[LAK on r²SCAN geometries] Ga-Zn-O in the amorphous phase (Ga:Zn at. ratio 5:1), O atom (bonded to 3 Ga and 1 Zn; to 2 Ga and 1 Zn without the defect; 2.74 Å from the defect) at an O vacancy holding one H (charge +1; as H on metal; the missing O was bonded to 3 Ga; nearest metals Ga at 1.6 Å, Ga at 1.9 Å, Ga at 3.0 Å, Ga at 3.2 Å and Ga at 3.6 Å) (remark: such values missed their lab check; a learned potential made the glass; includes a lasting rearrangement of the glass): electric quadrupole coupling constant C_Q of the O-17 nucleus = 1.85 MHz
[HSE06 on r²SCAN geometries] In-Ga-O in the amorphous phase (In:Ga at. ratio 1:5), O atom (bonded to 2 In and 1 Ga; 3.54 Å from the defect) at an O vacancy holding one H (charge -1; as H on metal; the missing O was bonded to 1 In and 2 Ga; nearest metals Ga at 1.3 Å, Ga at 2.0 Å, In at 2.2 Å, Ga at 3.5 Å and Ga at 3.6 Å) (remark: such values missed their lab check; a learned potential made the glass; metals trap two of the electrons, and in HSE06 such forms are almost never as stable as charge +1): electric quadrupole coupling constant C_Q of the O-17 nucleus = 1.93 MHz
[DFT-r2SCAN] amorphous In-Ga-Zn oxide (In:Ga:Zn = 10:1:1), O atom (neighbours In at 2.09 Å (which has 4 O), In at 2.11 Å (6 O), In at 2.14 Å (5 O); 2.74 Å from the defect) at interstitial H (charge -1; as H on metal; nearest metals In at 1.7 Å, In at 2.0 Å, In at 3.1 Å, In at 3.5 Å and Ga at 3.7 Å) (remark: such values missed their lab check; a learned potential made the glass; usually not the lowest form at this charge): electric quadrupole coupling constant C_Q of the O-17 nucleus = 3.68 MHz, EFG asymmetry parameter η = 0.49
[DFT-r2SCAN] amorphous In-Zn oxide (In:Zn = 2:1), O atom (bonded to 2 In and 2 Zn; to 3 In and 2 Zn without the defect; 2.83 Å from the defect) at an O vacancy with one H 2.8 Å away (charge -1; as H on metal; the missing O was bonded to 3 In; the metals nearest to the vacant site are In at 1.4 Å, Zn at 2.0 Å, Zn at 2.4 Å, In at 2.5 Å and Zn at 3.2 Å) (remark: such values missed their lab check; a learned potential made the glass; the structure isn't a minimum in HSE06; it may ionize in a larger cell; metals trap two of the electrons, and in HSE06 such forms are almost never as stable as charge +1): electric quadrupole coupling constant C_Q of the O-17 nucleus = 5.01 MHz, EFG asymmetry parameter η = 0.47
[DFT-r2SCAN] amorphous In-Ga-Zn-O (In:Ga:Zn = 3:2:1), O atom (bonded to 1 In, 1 Ga and 2 Zn; 2.67 Å from the defect) at interstitial H (charge -1; as H on metal; nearest metals Ga at 1.6 Å, In at 2.3 Å, Zn at 2.7 Å, In at 2.8 Å and In at 3.3 Å) (remark: such values missed their lab check; a learned potential made the glass; usually not the lowest form at this charge): electric quadrupole coupling constant C_Q of the O-17 nucleus = -1.67 MHz, EFG asymmetry parameter η = 0.61
[DFT-r2SCAN] In-Ga-O in the amorphous phase (In:Ga at. ratio 1:2), O atom (bonded to 1 In and 3 Ga; to 1 In and 2 Ga without the defect; 2.34 Å from the defect) at an O vacancy (charge +2; the missing O was bonded to 3 Ga; nearest metals Ga at 2.0 Å, Ga at 2.1 Å, Ga at 2.2 Å, In at 3.2 Å and Ga at 3.7 Å) (remark: such values missed their lab check; a learned potential made the glass; includes a lasting rearrangement of the glass): electric quadrupole coupling constant C_Q of the O-17 nucleus = 4.09 MHz, EFG asymmetry parameter η = 0.60
[DFT-r2SCAN] Ga-Zn-O in the amorphous phase (Ga:Zn at. ratio 1:1), O atom (bonded to 1 Ga and 2 Zn; 3.68 Å from the defect) at interstitial H (charge +1; as a hydroxyl; nearest metals Zn at 2.4 Å, Ga at 2.4 Å, Zn at 2.4 Å, Ga at 2.6 Å and Zn at 3.0 Å) (remark: such values missed their lab check; a learned potential made the glass): electric quadrupole coupling constant C_Q of the O-17 nucleus = 5.31 MHz, EFG asymmetry parameter η = 0.34
[LAK on r²SCAN geometries] amorphous In-Ga-Zn-O (In:Ga:Zn = 1:3:2), O atom (bonded to 1 In and 2 Ga; 3.74 Å from the defect) (the higher in coupling of 2 such) at interstitial H (charge +1; as a hydroxyl; nearest metals Ga at 2.4 Å, In at 2.5 Å, In at 2.5 Å, Zn at 2.7 Å and Ga at 2.9 Å) (remark: such values missed their lab check; a learned potential made the glass): electric quadrupole coupling constant C_Q of the O-17 nucleus = 5.54 MHz
[HSE06 on r²SCAN geometries] amorphous In-Ga-Zn-O (In:Ga:Zn = 1:4:1), O atom (bonded to 1 In, 1 Ga and 2 Zn at 1.88 to 2.29 Å), defect-free, quenched sample 3 (remark: such values missed their lab check; a learned potential made the glass): electric quadrupole coupling constant C_Q of the O-17 nucleus = 2.73 MHz
[HSE06 on r²SCAN geometries] In-Zn-O in the amorphous phase (In:Zn at. ratio 1:2), O atom (bonded to 4 Zn; 3.45 Å from the defect) at interstitial H (charge -1; as H on metal; nearest metals Zn at 1.7 Å, Zn at 1.8 Å, In at 2.9 Å, Zn at 3.0 Å and Zn at 3.2 Å) (remark: such values missed their lab check; a learned potential made the glass; usually not the lowest form at this charge): electric quadrupole coupling constant C_Q of the O-17 nucleus = 1.65 MHz